r²SCAN gives AuCu3-type LaSn₃ a lowest zone-center optical phonon frequency (negative if imaginary) of 39.76 1/cm.

MACE-MPA-0 (machine-learned potential) gives triclinic Lu₃CuO₆ (P1̄) a lowest zone-center optical phonon frequency (negative if imaginary) of 80.83 1/cm.

r²SCAN+D3(BJ) predicts that triclinic C₁₀H₁₂N₂O₈S₂ (P1̄) has a lowest zone-center optical phonon frequency (negative if imaginary) of 56.30 1/cm.

SevenNet-l3i5 (machine-learned potential) predicts that ZrPdNi2Si4 (Pm) has a lowest zone-center optical phonon frequency (negative if imaginary) of 94.30 1/cm.